{"formula": "Ca2InSb", "sg": "#38", "xc": "LAK", "formation enthalpy [eV per atom]": -0.70}
{"formula": "Na4O4Ta", "sg": "#87", "xc": "SevenNet-0 (machine-learned potential)", "formation enthalpy [eV per atom]": -1.82}
{"formula": "Co2SiY", "sg": "#194", "xc": "PBE", "formation enthalpy [eV per atom]": -0.59}
{"formula": "AlInSb2", "sg": "#156", "xc": "PBE", "formation enthalpy [eV per atom]": -0.14}
{"formula": "Ge3PbSe4", "sg": "#8", "xc": "PET-OMat-S (machine-learned potential)", "formation enthalpy [eV per atom]": -0.30}
{"formula": "O9SW2", "sg": "#123", "xc": "PBE", "formation enthalpy [eV per atom]": -1.31}
{"formula": "Al7Eu2Mg4Sm", "sg": "#71", "xc": "PBE+U", "formation enthalpy [eV per atom]": -0.21}
{"formula": "Ge2IN", "sg": "#31", "xc": "rev-vdW-DF2", "formation enthalpy [eV per atom]": -0.08}
{"formula": "Au3PTe4", "sg": "#121", "xc": "PET-OMat-S (machine-learned potential)", "formation enthalpy [eV per atom]": 0.03}
{"formula": "TaW", "sg": "#166", "xc": "LDA", "formation enthalpy [eV per atom]": 0.34}
{"formula": "Ba2FeTaO6", "sg": "P4/mmm", "xc": "r2SCAN", "remark": "not the ground state", "formation enthalpy [eV per atom]": -2.92}
{"formula": "MoSi2-type Ni2Ta", "xc": "PET-OMat-S (machine-learned potential)", "formation enthalpy [eV per atom]": -0.33}